Crystal  System  Functional  Remark  Result
Te-doped InP (F-43m, 3.1×10²⁰ cm⁻³, 1.56% of P sites substituted)  periodic impurity array (q = 0), undoped r2SCAN+rVV10 latt. params., w/o SOC  r²SCAN  not checked against measurements  Fermi level relative to the conduction band minimum in the rigid-band model of the undoped host with the same number of electrons 0.819 eV; g(EF) of the undoped host in the rigid-band model at equal electron concentration 2.4e+21 per eV per cm³
GaAs (F-43m) with 6.25% of the Ga atoms replaced by Ge (1.4×10²¹ cm⁻³)  neutral dopants arranged periodically, fixed undoped r2SCAN cell, without spin-orbit interaction  r²SCAN  not checked against measurements; the sampled k-points may miss some valleys  penetration of the Fermi level into the conduction band of the impurity-free host with as many electrons in a uniform positive background 0.868 eV